Simulation summary

r²SCAN+rVV10//rev-vdW-DF2 predicts that F-precovered Rh(111) (11.9 F per nm²) with adsorbed BH2 (surface cell area 1.01 nm²) (remark: the same calculation in rev-vdW-DF2 missed its lab check on clean surfaces; the slab's lower magnetic state isn't used) has a formation energy (against BH3(g) and H2(g)) of -1.25 eV and a change in adsorption energy from the clean surface (positive if weaker) of 1.28 eV.
optB88-vdW//rev-vdW-DF2 predicts that SiH4 on the Co/Si-terminated (100) surface of CoSi at an initial CO coverage of 3.4 nm⁻² (surface cell area 1.17 nm²) (remark: the same calculation in rev-vdW-DF2 missed its lab check on clean surfaces; it may split as it lands) has an adsorption energy (negative if bound) of -1.14 eV.
rev-vdW-DF2 gives the reaction Ni(tmeda)Cl2* + Al* → Ni(tmeda)Cl* + AlCl* on Al/Ni-terminated NiAl(110) precovered with 12.2 Al per nm² (1.64 nm² cell, tmeda: tetramethylethylenediamine) (remark: the surface itself rearranges) a Ni-Cl distance in the transition state (breaking bond) of 2.32 Å, a Cl-Al distance in the transition state (forming bond) of 3.27 Å, a magnitude of the transition state's imaginary frequency (rigid slab) of 22 cm-1 and a zero-point correction to the forward barrier of -0.01 eV.
PBEsol + non-self-consistent spin-orbit coupling on rescaled r²SCAN geometries gives a substrate-free layer, 0.71 nm thick, parallel to the (111) plane of Au (Fm-3m) (slab of 3 atomic layers, ordered F adlayer (6.8 atoms/nm²) on the top surface, 300 K, transport along [1-21]) (remark: not checked against measurements) a ballistic conductance per width of 6.77 G₀/nm, a ballistic conductance per cross-sectional area of 0.742 ×10¹⁵ S/m², a ratio to the bulk's ballistic conductance per area of 0.840, a ratio to the bulk's conductivity (at the same constant relaxation time) of 0.684 and a ratio to the clean film's ballistic conductance (along the same crystal direction) of 0.807.
HSE06-D3(BJ)//r²SCAN+rVV10 gives the etch step *AlF2 + *O + HF(g) + H2O(g) → *AlF2-F + *O-H + H2O(g), where F is shared with Al (HF splitting its H-F bond over AlF2 and O, with H2O as the proton's relay) on a-Al2O3 with a surface fluorine concentration of 7.2 at./nm² (initial bonded neighbors of the site's Al atom: F 1.65 Å, F 1.72 Å, O 1.79 Å, O 1.82 Å, 1.11 nm² slab cell) (remark: not checked against measurements; a better way to the gas may need less; one patch of a glass that a learned potential made; one site of one small amorphous model; other bonds change too; the surface is metastable, as it has a lower form) a desorption energy of the gaseous product of 0.93 eV.
optB88-vdW//rev-vdW-DF2 predicts that SiH4* → SiH3* + H* on acac-precovered Ru(10-15) (1.8 acac/nm²) (1.69 nm² cell, acac: acetylacetonate) (remark: the same calculation in rev-vdW-DF2 missed its lab check on clean surfaces' barriers; an adsorbed state may be short-lived; it may split as it lands) has an activation barrier from the adsorbed reactant of 0.00 eV.
hybrid DFT (HSE06) gives an O vacancy with added NH near the interface of monoclinic HfO2(001) on amorphous SiO2 (defect depth 0.7 Å from interface 1, host m-HfO2) (remark: one site in one model; a metastable level; this method missed its lab check) a transition level above valence band of monoclinic HfO2 (+2/+1) of 2.26 eV, a transition level above valence band of monoclinic HfO2 (+1/0) of 2.10 eV and a transition level above valence band of monoclinic HfO2 (0/-1) of 5.15 eV.
DFT (r2SCAN) gives Ni_Al at the Σ5 (310)[001] STGB in L1₂ Al3Sc (energetically preferred site, 1.06 nm² of boundary area per solute atom) a shortest Ni-Al distance from the solute of 2.42 Å, a shortest Ni-Sc distance from the solute of 3.18 Å and a Voronoi volume of the Ni solute of 15.0 Å³.